Calculated properties

Zn2MnTe3 in Cc, (010) surface, ending in ZnMnTe2 over Zn2Te2
functional: r2SCAN+rVV10
azimuthally averaged tensile surface stress: 0.2 N/m

Sc2WMn3 in C2/m, (20-1) surface plane, outermost layer half a layer of W, subsurface Sc
functional: r2SCAN meta-GGA
azimuthally averaged tensile surface stress: 0.8 N/m

cubic RhSi in P2_13, (100) surface plane, outermost layer RhSi, subsurface RhSi
functional: r2SCAN meta-GGA
azimuthally averaged tensile surface stress: 2.3 N/m

NbNiAs in Pnma, (100) surface plane, outermost layer Nb, subsurface Ni
functional: r2SCAN meta-GGA
azimuthally averaged tensile surface stress: -0.1 N/m

NaLuS2 in R-3m, (0001) surface plane, outermost layer half a layer of Na, subsurface S
functional: r2SCAN meta-GGA
azimuthally averaged tensile surface stress: -0.5 N/m

CeNiAs in P-6m2, (0001) surface plane, outermost layer half a layer of Ce, subsurface NiAs
functional: r2SCAN meta-GGA
azimuthally averaged tensile surface stress: -0.6 N/m

BaGe2F6 in C2/c, (110) surface, ending in half a plane of F over GeF
functional: r2SCAN meta-GGA
azimuthally averaged tensile surface stress: 0.6 N/m

BaCoN3 in C2/m, (11-1) surface plane, outermost layer N, subsurface N and N
functional: r2SCAN meta-GGA
azimuthally averaged tensile surface stress: -0.2 N/m

HfAu3 in Pmmn, (021) surface plane, outermost layer HfAu3, subsurface HfAu3
functional: r2SCAN meta-GGA
azimuthally averaged tensile surface stress: 1.8 N/m

Ag2SnTe2Se in Cmc2_1, (110) surface plane, outermost layer SnTeSe, subsurface Ag
functional: r2SCAN+rVV10
azimuthally averaged tensile surface stress: 0.3 N/m

MgCdTe2 in Cm, (010) surface, ending in MgCdTe2 over MgCdTe2
functional: r2SCAN+rVV10
azimuthally averaged tensile surface stress: 0.2 N/m

Sr2BiGeS5 in Cmc2_1, (010) surface plane, outermost layer S, subsurface S
functional: r2SCAN+rVV10
azimuthally averaged tensile surface stress: -0.3 N/m

Y6In2O in Fm-3m, (110) surface plane, outermost layer half a layer of Y, subsurface Y2In2O
functional: r2SCAN meta-GGA
azimuthally averaged tensile surface stress: 0.7 N/m

NaAgF4 in I4/mcm, (100) surface, ending in 2 F over NaAg
functional: r2SCAN meta-GGA
azimuthally averaged tensile surface stress: 0.2 N/m

La3Ge3Cl2 in C2/m, (001) surface plane, outermost layer Ge, subsurface Cl
functional: r2SCAN+rVV10
azimuthally averaged tensile surface stress: 1.5 N/m

BaZn2Sn2 in P4/nmm, (112) surface plane, outermost layer ZnSn, subsurface Ba2Zn2Sn2
functional: r2SCAN meta-GGA
azimuthally averaged tensile surface stress: 0.8 N/m

Sr3Pd2Sn4 in C2/m, (010) surface plane, outermost layer Sr3Pd2Sn4, subsurface Sr3Pd2Sn4
functional: r2SCAN meta-GGA
azimuthally averaged tensile surface stress: 0.5 N/m

LaPdCd2 in Cmcm, (001) surface plane, outermost layer Cd, subsurface LaPd
functional: r2SCAN meta-GGA
azimuthally averaged tensile surface stress: 0.8 N/m

UCo4B in P6/mmm, (10-12) surface, ending in Co over CoB
functional: r2SCAN meta-GGA
azimuthally averaged tensile surface stress: 0.8 N/m

Y2NS in R-3m, (10-11) surface, ending in half a plane of N over Y
functional: r2SCAN meta-GGA
azimuthally averaged tensile surface stress: -1.1 N/m

Sc6As2S in C2/m, (010) surface plane, outermost layer Sc6As2S, subsurface Sc6As2S
functional: r2SCAN meta-GGA
azimuthally averaged tensile surface stress: 1.3 N/m

ordered Hf0.5Zr0.5Au2 in P4/mmm, (100) surface plane, outermost layer half a layer of ZrAu2, subsurface HfAu2
functional: r2SCAN meta-GGA
azimuthally averaged tensile surface stress: 1.7 N/m

Tb2Ni2Zn in Immm, (001) surface, ending in Tb over Ni2Zn
functional: r2SCAN meta-GGA
azimuthally averaged tensile surface stress: 2.9 N/m

Sc2BiSb in P6_3/mmc, (10-11) surface plane, outermost layer half a layer of Sb, subsurface Bi
functional: r2SCAN+rVV10
azimuthally averaged tensile surface stress: 0.2 N/m